DFT results

Task: estimate the PBEsol result for fluorite-type PbF2.
Answer: bulk modulus B 77 GPa
In experiments on it, the bulk modulus is 61.07 GPa (fluorite, 300 K, adiabatic, from single-crystal elastic constants, ultrasonic pulse).

Q: What does PET-OMAD-S (machine-learned potential) give for alpha-Sn (Fd-3m) (at 2 GPa)?
A: The bulk modulus B is 47 GPa.
Experiment gives Sn (Fd-3m) at ambient pressure a bulk modulus of 42.5 GPa (semiconducting form).

Q: What does PBE give for beta-CoGa?
A: The bulk modulus B is 177 GPa.

Task: estimate the PBEsol result for ordered Na0.25Li0.75Cl (Pm-3m).
Answer: bulk modulus B 32 GPa

Q: What does PET-OMAD-S (machine-learned potential) give for Li2AuSn (F-43m)?
A: The bulk modulus B is 63 GPa.

Task: estimate the PBE result for Hg4Te3S (P-43m).
Answer: bulk modulus B 38 GPa

Q: What does PET-OMAD-S (machine-learned potential) give for Pb2MgS2Se (P-3m1)?
A: The bulk modulus B is 58 GPa.

Task: estimate the PBEsol result for Ru2Si (P-62m).
Answer: bulk modulus B 272 GPa

Task: estimate the PET-OMAD-S (machine-learned potential) result for CaPt5 (P6/mmm).
Answer: bulk modulus B 186 GPa

Task: estimate the PBEsol result for ordered Sc0.75Al0.25N (I4/mmm) (biaxial ε∥ = -0.5%, (001) plane).
Answer: bulk modulus B 226 GPa

Task: estimate the PBEsol result for AgCuIn2 (P-3m1).
Answer: bulk modulus B 77 GPa

Task: estimate the PBEsol result for w-BN (P63mc).
Answer: bulk modulus B 387 GPa
Experimentally, BN (P63mc) has a bulk modulus of 400 GPa (wurtzite, 300 K).

Q: What does PBEsol give for rock-salt RbBr (Fm-3m)?
A: The bulk modulus B is 14 GPa.
Experiment gives RbBr (Fm-3m) a bulk modulus of 13 GPa (rocksalt, 293 K).

Q: What does PBEsol give for HgS (P6_3mc)?
A: The bulk modulus B is 60 GPa.
Experiment gives HgS (α (cinnabar), P3121) a bulk modulus of 19.4 GPa (298 K).

Task: estimate the PBE result for B2 HfRu (Pm-3m).
Answer: bulk modulus B 198 GPa

Task: estimate the PBEsol result for hexagonal NiSe (P6_3/mmc).
Answer: bulk modulus B 138 GPa

Task: estimate the MACE-MPA-0 (machine-learned potential) result for CoRhAl3 (P3m1).
Answer: bulk modulus B 141 GPa

Task: estimate the PET-MAD-S 1.6 (machine-learned potential) result for YScInN3 (I4mm).
Answer: bulk modulus B 176 GPa

Task: estimate the PBEsol result for TiTaNbAl5 (P4/mmm).
Answer: bulk modulus B 132 GPa

Q: What does PET-MAD-S 1.6 (machine-learned potential) give for Pb2ZnSe2Te (I4/mmm)?
A: The bulk modulus B is 45 GPa.

Q: What does MACE-MPA-0 (machine-learned potential) give for Ta2RuAl5 (P4/mmm)?
A: The bulk modulus B is 173 GPa.

Task: estimate the PBEsol result for ordered In0.5Ga0.5N (P3m1) (biaxial ε∥ = -2%, (0001) plane).
Answer: bulk modulus B 174 GPa

Task: estimate the PET-OMAD-S (machine-learned potential) result for IrRh (P4/mmm).
Answer: bulk modulus B 334 GPa

Task: estimate the PBE result for MgZnSe2 (R-3m).
Answer: bulk modulus B 67 GPa

Task: estimate the PBEsol result for chalcopyrite AgAlTe2.
Answer: bulk modulus B 50 GPa

Q: What does PBEsol give for ordered Cs0.25K0.75H (Pm-3m)?
A: The bulk modulus B is 13 GPa.

Task: estimate the PBEsol result for cubic Na2S (biaxial ε∥ = -2%, (001) plane).
Answer: bulk modulus B 33 GPa
In the lab, unstrained Na2S (antifluorite, Fm-3m) shows a bulk modulus of 49.4 GPa (isothermal, literature value used as model input).

Q: What does MACE-MPA-0 (machine-learned potential) give for GaBPSb (P3m1)?
A: The bulk modulus B is 76 GPa.

Q: What does PBEsol give for ZrCu2Zn (Fm-3m)?
A: The bulk modulus B is 138 GPa.

Task: estimate the PBEsol result for rock-salt SrTe (Fm-3m).
Answer: bulk modulus B 36 GPa
Experiment gives it a bulk modulus of 40 GPa.

Q: What does PBE give for Ba (Im-3m)?
A: The bulk modulus B is 9 GPa.
Experiment gives it a bulk modulus of 10.3 GPa (300 K).

Task: estimate the r2SCAN result for LuLi (Pm-3m) (in the LuAu lattice).
Answer: bulk modulus B 48 GPa